With r2SCAN meta-GGA, we obtain for Sc$_4$ZnGaAl$_2$ (R$\bar{3}$m) a Sc–Al nearest-neighbor distance of 2.87 Å, a Sc–Zn nearest-neighbor distance of 2.90 Å and a Sc–Ga nearest-neighbor distance of 2.91 Å.
With r2SCAN+rVV10, we obtain for gadolinium diiodide (R3m) a Gd–I nearest-neighbor distance of 3.12 Å.
Calculations on Sr$_4$Tc$_3$O$_{10}$ (I4/mmm) with r2SCAN meta-GGA yield a Tc–O nearest-neighbor distance of 1.98 Å and a Sr–O nearest-neighbor distance of 2.44 Å.
Calculations on C$_{14}$H$_4$O$_6$ (P2$_1$/c) with r2SCAN+rVV10 yield a C–H nearest-neighbor distance of 1.08 Å, a C–O nearest-neighbor distance of 1.20 Å and a shortest C–C bond length of 1.38 Å.
Calculations on C7H13Br3OTe (P-1) with r2SCAN+rVV10 yield a H–O nearest-neighbor distance of 0.98 Å, a C–H nearest-neighbor distance of 1.09 Å, a shortest C–C bond length of 1.33 Å, a C–Br nearest-neighbor distance of 1.90 Å, a C–Te nearest-neighbor distance of 2.10 Å and a H–Br nearest-neighbor distance of 2.36 Å.
Calculations on C$_3$H$_{14}$Cl$_5$N (Cc) with r2SCAN+rVV10 yield a H–N nearest-neighbor distance of 1.03 Å, a C–H nearest-neighbor distance of 1.09 Å and a H–Cl nearest-neighbor distance of 1.31 Å.
With r2SCAN+U, we obtain for Fe$_{10}$O$_{11}$F$_9$ (P1) a Fe–O nearest-neighbor distance of 1.86 Å and a Fe–F nearest-neighbor distance of 2.03 Å.
Calculations on Rb$_2$CdPb (Cmcm) with r2SCAN meta-GGA yield a Cd–Pb nearest-neighbor distance of 2.85 Å and a Rb–Pb nearest-neighbor distance of 3.92 Å.
Calculations on CsCO$_2$N$_6$ (P2$_1$/c) with r2SCAN meta-GGA yield an O–N nearest-neighbor distance of 1.24 Å, a shortest N–N bond length of 1.29 Å, a C–N nearest-neighbor distance of 1.33 Å and a Cs–O nearest-neighbor distance of 3.09 Å.
Calculations on TbNb$_6$Sn$_6$ (P6/mmm) with r2SCAN meta-GGA yield a shortest Nb–Nb bond length of 2.89 Å, a Nb–Sn nearest-neighbor distance of 2.92 Å and a Tb–Sn nearest-neighbor distance of 3.13 Å.
Calculations on Sr$_3$PtGa$_3$Ge$_2$ (P$\bar{6}$2m) with r2SCAN meta-GGA yield a Pt–Ga nearest-neighbor distance of 2.78 Å, a Ga–Ge nearest-neighbor distance of 2.89 Å and a Sr–Pt nearest-neighbor distance of 3.06 Å.
Calculations on SrPdGa (P2$_1$/c) with r2SCAN meta-GGA yield a Pd–Ga nearest-neighbor distance of 2.48 Å and a Sr–Pd nearest-neighbor distance of 3.10 Å.
With r2SCAN+rVV10, we obtain for C$_{16}$H$_{20}$MnN$_8$O$_6$ (P$\bar{1}$) an O–H nearest-neighbor distance of 0.98 Å, a C–H nearest-neighbor distance of 1.08 Å, a shortest N–N bond length of 1.16 Å, a C–O nearest-neighbor distance of 1.25 Å, a C–N nearest-neighbor distance of 1.35 Å and a shortest C–C bond length of 1.38 Å.
With r2SCAN meta-GGA, we obtain for Tm$_2$CdGe$_2$ (P4/mbm) a shortest Ge–Ge bond length of 2.49 Å, a Cd–Ge nearest-neighbor distance of 2.86 Å and a Tm–Ge nearest-neighbor distance of 2.90 Å.
Calculations on Ta2NbGa (P4/mmm) with r2SCAN meta-GGA yield a Ta–Ga nearest-neighbor distance of 2.80 Å and a Ta–Nb nearest-neighbor distance of 2.84 Å.
With r2SCAN meta-GGA, we obtain for Nb$_5$ZnSb$_2$ (I4/mcm) a shortest Nb–Nb bond length of 2.60 Å, a shortest Zn–Zn bond length of 2.60 Å, a Nb–Zn nearest-neighbor distance of 2.76 Å and a Nb–Sb nearest-neighbor distance of 2.80 Å.
Calculations on SrAg (Cmcm) with r2SCAN meta-GGA yield a shortest Ag–Ag bond length of 2.89 Å and a Sr–Ag nearest-neighbor distance of 3.33 Å.
With r2SCAN+U, we obtain for KFe(SeO$_4$)$_2$ (C2/m) a Se–O nearest-neighbor distance of 1.61 Å, a Fe–O nearest-neighbor distance of 1.97 Å and a K–O nearest-neighbor distance of 2.82 Å.
With r2SCAN+rVV10, we obtain for TbBiI$_6$ (C2) a Tb–I nearest-neighbor distance of 3.03 Å and a Bi–I nearest-neighbor distance of 3.08 Å.
With r2SCAN meta-GGA, we obtain for Pd$_5$BiSe (P4/mmm) a Pd–Se nearest-neighbor distance of 2.56 Å, a Pd–Bi nearest-neighbor distance of 2.91 Å and a shortest Pd–Pd bond length of 2.91 Å.
With r2SCAN meta-GGA, we obtain for Li3Tm2ScSe6 (C2/m) a Sc–Se nearest-neighbor distance of 2.73 Å, a Li–Se nearest-neighbor distance of 2.78 Å and a Tm–Se nearest-neighbor distance of 2.80 Å.
Calculations on Ta2Ni9Sn (P4/mmm) with r2SCAN meta-GGA yield a Ta–Ni nearest-neighbor distance of 2.50 Å, a shortest Ni–Ni bond length of 2.54 Å and a Ni–Sn nearest-neighbor distance of 2.59 Å.
With r2SCAN+rVV10, we obtain for C14H13F2N3O2S (P-1) a H–N nearest-neighbor distance of 1.01 Å, a C–H nearest-neighbor distance of 1.08 Å, a C–N nearest-neighbor distance of 1.31 Å, a C–F nearest-neighbor distance of 1.34 Å, a shortest C–C bond length of 1.36 Å and an O–S nearest-neighbor distance of 1.44 Å.
Calculations on La$_2$MgPt$_3$Ge$_4$ (P$\bar{4}$m2) with r2SCAN meta-GGA yield a Pt–Ge nearest-neighbor distance of 2.50 Å, a Mg–Ge nearest-neighbor distance of 2.65 Å and a La–Ge nearest-neighbor distance of 3.31 Å.